MoNb3Ru4 in P4/mmm by PET-OMat-S (machine-learned potential) => formation energy from the elements -0.04 eV/atom
AuP2Zr6 in P-62m by HSE06 (remark: doubtful: it includes the strain energy of another functional's geometry) => formation energy from the elements -0.86 eV/atom
ordered Rb0.75Li0.25I2 in Cm by PBEsol => formation energy from the elements -1.14 eV/atom
Cu3Sc2Zn in P-3m1 by PET-OMat-S (machine-learned potential) => formation energy from the elements -0.25 eV/atom
BaIr2Pd in R3m by MACE-MPA-0 (machine-learned potential) => formation energy from the elements -0.16 eV/atom
AlCaMgPt2 in I-4m2 by r2SCAN => formation energy from the elements -0.97 eV/atom
AsBrCdS2 in C2/m by r2SCAN => formation energy from the elements -0.56 eV/atom
HfNb4Ta3 in P4/mmm by PBEsol => formation energy from the elements 0.04 eV/atom
C2NbTi2 in R-3m by r2SCAN+SOC => formation energy from the elements -0.83 eV/atom
Ga3Al2AsSb4 in Imm2 by PET-OMat-S (machine-learned potential) => formation energy from the elements -0.18 eV/atom
Nb4Ru in I4/m by PBEsol => formation energy from the elements -0.17 eV/atom
Co2Fe3Mn in Cmmm by PBEsol (remark: doubtful) => formation energy from the elements -0.01 eV/atom
Ge4Rh4ScTi in Cmmm by r2SCAN+SOC (remark: doubtful: it includes the strain energy of another functional's geometry) => formation energy from the elements -0.64 eV/atom
Nb2S7Sr2 in Cmc21 by PBEsol => formation energy from the elements -1.31 eV/atom
In2AsBi in I-42d by r2SCAN+SOC (remark: doubtful: it includes the strain energy of another functional's geometry) => formation energy from the elements -0.21 eV/atom
Al3NP2 in P63mc by PET-OMAD-S (machine-learned potential) => formation energy from the elements -0.59 eV/atom
Al2Cu2PtRhTi2 in P-4m2 by LDA (remark: doubtful: it includes the strain energy of another functional's geometry) => formation energy from the elements -0.70 eV/atom
BaAg2SnS4 in I222 by SevenNet-0 (machine-learned potential) => formation energy from the elements -0.79 eV/atom
ordered Sn2Te0.5S2.5 in Cm by r2SCAN+rVV10 => formation energy from the elements -0.46 eV/atom
Rb2K2BeAsP in R3m by r2SCAN => formation energy from the elements -0.53 eV/atom
MgZnO2 in P4/mmm by r2SCAN => formation energy from the elements -2.26 eV/atom
In2Ga5Sb7 in R3m by AM05 (remark: doubtful: it includes the strain energy of another functional's geometry) => formation energy from the elements -0.10 eV/atom
HfK2Se3SnTe in Pm by LDA (remark: doubtful: it includes the strain energy of another functional's geometry) => formation energy from the elements -1.03 eV/atom
Cu2SnS2Se in Imm2 by r2SCAN => formation energy from the elements -0.41 eV/atom